Computed values

| formula | case | theory | remark | result |
|---|---|---|---|---|
| amorphous Si3N4 with 4.3 NH2 and 4.3 NH per nm², carrying the product of N-H* + Ru(EtCp)(NC4H4) → N-Ru(EtCp)* + pyrrole | reaction Ru(EtCp)* + H2 → RuH(EtCp)* + H* (with that H on an atom that held the fragment), 1.16 nm² cell, gas at 10 Pa | transition-state theory on r2SCAN+rVV10 | not checked against measurements; a higher saddle may lie on the way; a lower path may exist; its edge-sharing tetrahedra may be unusually reactive; one patch of a glass that a learned potential made; the precursor's own reaction is doubtful; the slab has a lower form | Arrhenius activation energy of the reaction from the adsorbed state (250 °C) 0.88 eV; log10 of the prefactor of the reaction from the adsorbed state in s⁻¹ (250 °C) 10.4; log10 of the rate constant of the reaction from the adsorbed state in s⁻¹ (250 °C) 2.0; log10 of the reverse rate constant in s⁻¹ (250 °C) 4.1; log10 of the forward rate per site in s⁻¹, ignoring the reverse reaction (250 °C) -5.7 |
| Mo (110), bare | reaction MoF6 → MoF4* + F* + F* at a full inhibitor layer of acetic acid (bound by AcOH → C2H3O* + O* + ½ H2; 3.9 per nm²), 1.54 nm² cell | rev-vdW-DF2//r2SCAN+rVV10 | not checked against measurements | reaction energy (from the separated reactants to the adsorbed products) -1.42 eV |
| Ru (0001), bare | tricarbonyl(trimethylenemethane)ruthenium adsorbed on a full inhibitor layer of diethyl disulfide (bound by Et2S2 → 2 C2H5S*; 2.5 per nm²), less one molecule per cell,, 1.57 nm² cell | rev-vdW-DF2//r2SCAN+rVV10 | not checked against measurements | molecular adsorption energy (negative if bound) -1.27 eV |
| bare Cu(111) | reaction Ru(PhEt)(Et-chd) → Ru(PhEt)* + Et-chd* (Ru(PhEt)(Et-chd) = (1-ethyl-1,4-cyclohexadiene)(ethylbenzene)ruthenium), 1.48 nm² cell, gas at 10 Pa | transition-state theory on r2SCAN+rVV10 | this method missed its lab check on sticking probabilities; a higher saddle may lie on the way; its electronic state is in doubt; the path was followed in a higher electronic state; the saddle covers only part of the step; the saddle may be that of another motion | Arrhenius activation energy of the reaction from the adsorbed state (250 °C) 0.99 eV; log10 of the prefactor of the reaction from the adsorbed state in s⁻¹ (250 °C) 14.5; log10 of the rate constant of the reaction from the adsorbed state in s⁻¹ (250 °C) 5.0; log10 of the reverse rate constant in s⁻¹ (250 °C) -2.9; log10 of the forward rate per site in s⁻¹, ignoring the reverse reaction (250 °C) 3.2 |
| hydroxylated m-HfO2(-111) (2.3 terminal OH/nm², 2.3 bridging OH/nm²) | reaction Ru(tmm)(CO)3 → RuC7H6O3* (in which the surface's O-H bond parts; Ru(tmm)(CO)3 = tricarbonyl(trimethylenemethane)ruthenium) at a full inhibitor layer of (dimethylamino)trimethylsilane (bound by SiMe3(NMe2) + H* → SiC3H9* + C2H7N; 3.1 per nm²), less one molecule per cell,, 1.31 nm² cell, gas at 10 Pa | transition-state theory on HSE06-D3(BJ)//r2SCAN+rVV10 | not checked against measurements; the reference layer relaxed to a lower form; with estimated vibrations | Arrhenius activation energy of the reaction from the adsorbed state (250 °C) 0.98 eV; log10 of the rate constant of the reaction from the adsorbed state in s⁻¹ (250 °C) 3.6; log10 of the reverse rate constant in s⁻¹ (250 °C) 4.0; log10 of the forward rate per site in s⁻¹, ignoring the reverse reaction (250 °C) -6.1 |
| clean (100) surface of TiN | diethylzinc adsorbed on a full inhibitor layer of butanethiol (bound by BuSH → C4H9S* + ½ H2; 5.6 per nm²), 1.78 nm² cell | rev-vdW-DF2//r2SCAN+rVV10 | not checked against measurements; its electronic state is in doubt; the reference layer relaxed to a lower form | molecular adsorption energy (negative if bound) -0.32 eV |
| OH-terminated amorphous SiO2 (4.1 OH nm⁻²) | reaction O-[C10H23Si]* + HfCl4 → O-HfCl3* + [C10H23Si]Cl at a full inhibitor layer of (dimethylamino)dimethyl(octyl)silane (bound by SiMe2(nOct)(NMe2) + H* → SiC10H23* + C2H7N; 2.8 per nm²), less one molecule per cell,, 1.45 nm² cell, gas at 10 Pa | transition-state theory on optB88-vdW//r2SCAN+rVV10 | not checked against measurements; an unconfirmed saddle; one patch of a glass that a learned potential made; the reference layer relaxed to a lower form; the separated products may be too high; the slab has a lower form; with estimated vibrations | log10 of the net rate per site in s⁻¹, ignoring competing reactions (150 °C) -14.3; log10 of the net rate per site in s⁻¹, ignoring competing reactions (250 °C) -11.6; log10 of the net rate per site in s⁻¹, ignoring competing reactions (350 °C) -9.8 |
| amorphous Al2O3 bearing 7.2 fluorine atoms per square nanometer | tricarbonyl(trimethylenemethane)ruthenium adsorbed on a full inhibitor layer of (dimethylamino)trimethylsilane (bound by SiMe3(NMe2) → SiMe3(NMe2)*; 0.9 per nm²), 1.11 nm² cell | optB88-vdW//r2SCAN+rVV10 | not checked against measurements; one patch of a glass that a learned potential made; the slab has a lower form | molecular adsorption energy (negative if bound) -1.09 eV |